DFT results

formula, case, theory, remark, thermodynamic transition level ε(0/-1) relative to the 4H-SiC valence band maximum [eV], thermodynamic transition level ε(0/-2) relative to the 4H-SiC valence band maximum [eV], thermodynamic transition level ε(-1/-2) relative to the 4H-SiC valence band maximum [eV]
"(V_O + S) complex near the SiO2/4H-SiC interface, polar faces", "0.7 Å into a-SiO2 from interface 2, SiO2/4H-SiC(000-1) (C face)", r²SCAN, one site in one model; one charge is only metastable; the same calculation in HSE06 missed its lab check, 3.68, 3.52, 3.35